Calculated properties

HSE06 gives a Ga$_{As}$-As$_{Ga}$ pair in zinc-blende gallium monoarsenide (space group F-43m, no. 216) (charge +1, spin 1/2, about Cs symmetry, nucleus: As with 4 Ga at 2.45 to 2.46 Å, 3.97 Å from the atom with the most spin, mean of 2 alike) (remark: probably depends on the cell's size; sensitive to the k-mesh; the isotropic part lacks core polarization; in a test radical the isotropic part was over 25% off the all-electron value) an isotropic ⁷⁵As hyperfine coupling a of 4.75 MHz and an axial ⁷⁵As hyperfine coupling b (A∥ = a + 2b) of 8.74 MHz.